First-principles data

crystal & case & theory & remark & A$_{iso}$(⁵⁵Mn) [MHz] & ⁵⁵Mn dipolar HFC constant (A∥ − A$_{iso}$)/2 [MHz] \\
\hline
wurtzite ZnO & Zn-site Mn, charge 0, spin 5/2, about C3v symmetry, nucleus: Mn with 4 O at 2.03 to 2.04 Å, part of the defect and with the most spin & PBEsol on HSE06 geometries & transition-metal guests' couplings missed their lab check; the orbital term is left out, and may be large & -110 & 0.12 \\